Simulation summary

Calculations on a substitutional sulfur impurity at the oxygen site (S_O) (3-fold site) in sodalite-type Ca4Al6O13 (substitution level 1/26) with HSE yield an a of 8.857 Å, an average distance from the dopant site to its 2 nearest neighbors of 2.225 Å and a relative change in volume per atom of 1.968 %.
With GGA-PBEsol, we obtain for Ba2Fe2OSe2F2(100) (I4/mmm, tetragonal) (film thickness 4.1 Å) a mean NN distance of 2.340 Å, a distance between the top and bottom atomic planes of the slab of 4.711 Å and a shortest nearest-neighbor distance of 1.989 Å.
Calculations on Mg2Sc2MnS6(110) (C2/m, monoclinic) (film thickness 5.2 Å) with HSE yield a maximum site-projected spin moment of 4.548 Bohr magnetons.
Calculations on the (010) surface of La6Co2N (C2/m) (5.7 Å film) with SevenNet-0 (machine-learned potential) yield an E_surf of 0.32 J/m2.
Calculations on the (11-20) surface of Pb2SnSeTe2 (P3m1) (8.9 Å film) with SCAN yield a conduction band minimum below the vacuum level of 3.74 eV.
With GGA-PBEsol, we obtain for a substitutional nitrogen impurity at the carbon site (N_C) (next to 6 Zr) in ordered Hf0.5Zr1.5C (P-3m1, trigonal) (substitution level 1/12) (remark: doubtful: the average over energy may be far from the value at the Fermi level itself, and can even change the other way) a near-Fermi-level density of states (DOS, window half-width ≈ 0.4 eV) of 0.800 states/eV per atom.
Calculations on a neutral native arsenic interstitial (As_i) in CsMg2Zn2As3 (Pmmm, orthorhombic) (32-atom supercell, elemental reference states) with DFT-LDA (remark: doubtful: it includes the strain energy of another functional's geometry) yield an energy of formation of 1.32 eV.
With HISS, we obtain for the (010) surface of AuGaS2 (Cc) (8.4 Å film) (remark: doubtful: it includes the strain energy of another functional's geometry) an E_surf of 0.30 J/m2.
Calculations on a substitutional niobium impurity at the germanium site (Nb_Ge) (site 2 of 2) in hexagonal FeGe (substitution level 1/18) with GGA-PBEsol yield an a of 4.906 Å, a unit-cell parameter c of 3.991 Å, an average distance from the dopant site to its 6 nearest neighbors of 2.513 Å and a relative change in volume per atom of 0.749 %.
Calculations on a substitutional tantalum impurity at the zirconium site (Ta_Zr) (next to 4 Mo and 9 Zr) in Zr5Mo (P4/mmm, tetragonal) (substitution level 1/20) with SG4 (remark: doubtful: it includes the strain energy of another functional's geometry) yield a ΔE_sub of -0.09 eV.
Calculations on a neutral antimony vacancy (V_Sb) (site 5 of 6) in Ga2Al2AsSb3 (Cm, monoclinic) (48-atom supercell, elemental reference states) with MS0 (remark: doubtful: it includes the strain energy of another functional's geometry) yield an energy of formation of 3.07 eV.
Calculations on SrMg2As2(11-20) (P-3m1, trigonal) (film thickness 8.8 Å) with HSE yield a calculated energy band gap of 1.88 eV.